First-principles data

Formula	Case	Functional	Remark	Result
adsorbed Mo(CO)6 on hydroxylated anatase-TiO2(001), 4.7 terminal OH/nm²	non-dissociative adsorption, θ = 0.78 nm⁻²	r2SCAN+rVV10	the real surface's reconstruction is left out	distortion energy of the surface on adsorption 0.01 eV; molecular deformation energy on adsorption 0.02 eV; interaction energy between the deformed adsorbate and the deformed surface -0.61 eV; non-local van der Waals contribution to the adsorption energy -0.39 eV
Cl2 adsorbed on freestanding graphene	non-dissociative adsorption, θ = 0.77 nm⁻²	r2SCAN+rVV10	-	distortion energy of the surface on adsorption 0.00 eV; molecular deformation energy on adsorption 0.00 eV; interaction energy between the deformed adsorbate and the deformed surface -0.22 eV; non-local van der Waals contribution to the adsorption energy -0.11 eV; adsorption ΔZPE 0.01 eV; highest harmonic ν̃ of the adsorbate 494 cm-1
AlMe2Cl adsorbed on amorphous Al2O3 with 7.2 F per nm²	non-dissociative adsorption, θ = 0.90 nm⁻²	r2SCAN+rVV10	one small patch, and a learned potential made the glass; the surface is metastable, as it has a lower form; a bond of the surface opens	distortion energy of the surface on adsorption 1.15 eV; molecular deformation energy on adsorption 0.72 eV; interaction energy between the deformed adsorbate and the deformed surface -3.82 eV; non-local van der Waals contribution to the adsorption energy -0.27 eV
W(CO)6 adsorbed on dried amorphous SiO2, with strained, exposed Si and 1.4 free OH per nm²	coverage 0.69 per nm², intact	r2SCAN+rVV10	one small patch, and a learned potential made the glass; the surface is metastable, as it has a lower form	distortion energy of the surface on adsorption 0.02 eV; molecular deformation energy on adsorption 0.05 eV; interaction energy between the deformed adsorbate and the deformed surface -0.75 eV; non-local van der Waals contribution to the adsorption energy -0.51 eV
CoCp2 adsorbed on hydroxylated monoclinic HfO2(-111), with 2.3 terminal OH and 2.3 bridging OH per nm²	non-dissociative adsorption, θ = 0.76 nm⁻²	r2SCAN+rVV10	-	distortion energy of the surface on adsorption 0.20 eV; molecular deformation energy on adsorption 0.08 eV; interaction energy between the deformed adsorbate and the deformed surface -1.28 eV; non-local van der Waals contribution to the adsorption energy -0.48 eV
SiH3(NiPr2) on θ = 0.25 ML O (fcc hollows, 2×2) on Ir(111)	non-dissociative adsorption, θ = 0.98 nm⁻²	r2SCAN+rVV10	at best metastable, as a reacted form is lower in r2SCAN+rVV10	distortion energy of the surface on adsorption 0.01 eV; molecular deformation energy on adsorption 0.06 eV; interaction energy between the deformed adsorbate and the deformed surface -1.02 eV; non-local van der Waals contribution to the adsorption energy -0.67 eV
β-Si3N4(0001) surface bearing 6.0 OH and 6.0 NH per nm², with adsorbed F2	non-dissociative adsorption, θ = 0.67 nm⁻²	r2SCAN+rVV10	the surface is metastable, as it has a lower form; at best metastable, as a reacted form is lower in r2SCAN+rVV10	distortion energy of the surface on adsorption 0.01 eV; molecular deformation energy on adsorption 0.01 eV; interaction energy between the deformed adsorbate and the deformed surface -0.22 eV; non-local van der Waals contribution to the adsorption energy -0.08 eV; adsorption ΔZPE 0.02 eV; highest harmonic ν̃ of the adsorbate 895 cm-1
BCl3/OH:4H-SiC(0001), with each top-layer Si bonded to a single OH	non-dissociative adsorption, θ = 1.02 nm⁻²	r2SCAN+rVV10	an idealized termination	distortion energy of the surface on adsorption 0.01 eV; molecular deformation energy on adsorption 0.00 eV; interaction energy between the deformed adsorbate and the deformed surface -0.38 eV; non-local van der Waals contribution to the adsorption energy -0.25 eV; adsorption ΔZPE 0.01 eV; highest harmonic ν̃ of the adsorbate 945 cm-1
CF2 on Si(100)-(2×1) bearing a NH2–H pair on every dimer in the same-side (non-alternating) arrangement along the row	non-dissociative adsorption, θ = 0.85 nm⁻²	r2SCAN+rVV10	at best metastable, as a reacted form is lower in r2SCAN+rVV10	distortion energy of the surface on adsorption 0.30 eV; molecular deformation energy on adsorption 0.38 eV; interaction energy between the deformed adsorbate and the deformed surface -1.46 eV; non-local van der Waals contribution to the adsorption energy -0.20 eV; adsorption ΔZPE 0.06 eV; highest harmonic ν̃ of the adsorbate 982 cm-1
O2 on an isolated h-BN monolayer (no support)	non-dissociative adsorption, θ = 0.74 nm⁻²	r2SCAN+rVV10	-	distortion energy of the surface on adsorption 0.00 eV; molecular deformation energy on adsorption 0.00 eV; interaction energy between the deformed adsorbate and the deformed surface -0.12 eV; non-local van der Waals contribution to the adsorption energy -0.07 eV; adsorption ΔZPE 0.01 eV; highest harmonic ν̃ of the adsorbate 1619 cm-1
Si(OEt)4 adsorbed on bare β-Ga2O3(010)	non-dissociative adsorption, θ = 0.73 nm⁻²	r2SCAN+rVV10	the surface is metastable, as it has a lower form; a bond of the surface opens	distortion energy of the surface on adsorption 2.49 eV; molecular deformation energy on adsorption 5.73 eV; interaction energy between the deformed adsorbate and the deformed surface -11.88 eV; non-local van der Waals contribution to the adsorption energy -0.88 eV
H2O on Ge(100)-(2×1) bearing a SH–H pair on every dimer in the same-side (non-alternating) arrangement along the row	non-dissociative adsorption, θ = 0.78 nm⁻²	r2SCAN+rVV10	-	distortion energy of the surface on adsorption 0.05 eV; molecular deformation energy on adsorption 0.01 eV; interaction energy between the deformed adsorbate and the deformed surface -0.53 eV; non-local van der Waals contribution to the adsorption energy -0.12 eV; adsorption ΔZPE 0.07 eV; highest harmonic ν̃ of the adsorbate 3817 cm-1
atomic N adsorbed on bare α-MoO3(010)	coverage 0.77 per nm²	r2SCAN+rVV10	at best metastable, as a reacted form is lower in r2SCAN+rVV10; a bond of the surface opens	distortion energy of the surface on adsorption 2.24 eV; interaction energy between the deformed adsorbate and the deformed surface -4.38 eV; non-local van der Waals contribution to the adsorption energy -0.10 eV; adsorption ΔZPE 0.10 eV; highest harmonic ν̃ of the adsorbate 1253 cm-1
H2S adsorbed on the clean TiN(100) surface	non-dissociative adsorption, θ = 0.86 nm⁻²	r2SCAN+rVV10	the program warned about an electronic state	distortion energy of the surface on adsorption 0.04 eV; molecular deformation energy on adsorption 0.00 eV; interaction energy between the deformed adsorbate and the deformed surface -0.61 eV; non-local van der Waals contribution to the adsorption energy -0.18 eV; adsorption ΔZPE 0.06 eV; highest harmonic ν̃ of the adsorbate 2639 cm-1
InMe3 adsorbed on bare monoclinic ZrO2(-111)	non-dissociative adsorption, θ = 0.75 nm⁻²	r2SCAN+rVV10	-	distortion energy of the surface on adsorption 0.28 eV; molecular deformation energy on adsorption 0.39 eV; interaction energy between the deformed adsorbate and the deformed surface -2.18 eV; non-local van der Waals contribution to the adsorption energy -0.44 eV
Si(OEt)4 adsorbed on fluorinated wurtzite ZnO(10-10), with 11.9 F per nm²	non-dissociative adsorption, θ = 0.50 nm⁻²	r2SCAN+rVV10	the surface is metastable, as it has a lower form; a bond of the surface opens	distortion energy of the surface on adsorption 1.26 eV; molecular deformation energy on adsorption 0.43 eV; interaction energy between the deformed adsorbate and the deformed surface -3.67 eV; non-local van der Waals contribution to the adsorption energy -0.87 eV
acetylacetone (enol) adsorbed on hydroxylated bixbyite Y2O3(111), with 3.1 bridging OH per nm²	coverage 0.52 per nm², intact	r2SCAN+rVV10	at best metastable, as a reacted form is lower in r2SCAN+rVV10	distortion energy of the surface on adsorption 1.39 eV; molecular deformation energy on adsorption 2.25 eV; interaction energy between the deformed adsorbate and the deformed surface -5.25 eV; non-local van der Waals contribution to the adsorption energy -0.49 eV
CH3F on clean C54-TiSi2(001)	non-dissociative adsorption, θ = 0.64 nm⁻²	r2SCAN+rVV10	the thin slab distorts; the surface is metastable, as it has a lower form	distortion energy of the surface on adsorption 0.03 eV; molecular deformation energy on adsorption 0.03 eV; interaction energy between the deformed adsorbate and the deformed surface -0.78 eV; non-local van der Waals contribution to the adsorption energy -0.16 eV; adsorption ΔZPE 0.04 eV; highest harmonic ν̃ of the adsorbate 3170 cm-1
bis(N,N'-diisopropylacetamidinato)iron adsorbed on bare Cu(111)	non-dissociative adsorption, θ = 0.67 nm⁻²	r2SCAN+rVV10	partly dissociated, with a bond stretched by over 18%	distortion energy of the surface on adsorption 0.27 eV; molecular deformation energy on adsorption 3.01 eV; interaction energy between the deformed adsorbate and the deformed surface -5.35 eV; non-local van der Waals contribution to the adsorption energy -1.65 eV
TiF4 on θ = 0.25 ML O (hcp hollows, 2×2) on Ru(0001)	non-dissociative adsorption, θ = 0.99 nm⁻²	r2SCAN+rVV10	a bond of the surface opens	distortion energy of the surface on adsorption 1.27 eV; molecular deformation energy on adsorption 2.64 eV; interaction energy between the deformed adsorbate and the deformed surface -5.08 eV; non-local van der Waals contribution to the adsorption energy -0.43 eV; adsorption ΔZPE 0.02 eV; highest harmonic ν̃ of the adsorbate 755 cm-1
CoCp(CO)2 adsorbed on amorphous InGaZnO4 with 6.9 OH per nm²	coverage 0.86 per nm², intact	r2SCAN+rVV10	one small patch, and a learned potential made the glass; the surface is metastable, as it has a lower form	distortion energy of the surface on adsorption 0.14 eV; molecular deformation energy on adsorption 0.02 eV; interaction energy between the deformed adsorbate and the deformed surface -1.07 eV; non-local van der Waals contribution to the adsorption energy -0.42 eV
MoF6 adsorbed on a free monolayer of WSe2	coverage 0.66 per nm², intact	r2SCAN+rVV10	the gap nearly closes, so it's sensitive to the cell and method	distortion energy of the surface on adsorption 0.00 eV; molecular deformation energy on adsorption 0.02 eV; interaction energy between the deformed adsorbate and the deformed surface -0.43 eV; non-local van der Waals contribution to the adsorption energy -0.23 eV
RuO4 adsorbed on AlN(0001), with NH2 on three in four of the top Al atoms and NH3 on the rest	coverage 1.00 per nm², intact	r2SCAN+rVV10	the gap nearly closes, so it's sensitive to the cell and method; the slab has an unscreened polarization field	distortion energy of the surface on adsorption 0.02 eV; molecular deformation energy on adsorption 0.01 eV; interaction energy between the deformed adsorbate and the deformed surface -0.53 eV; non-local van der Waals contribution to the adsorption energy -0.23 eV; adsorption ΔZPE 0.00 eV; highest harmonic ν̃ of the adsorbate 976 cm-1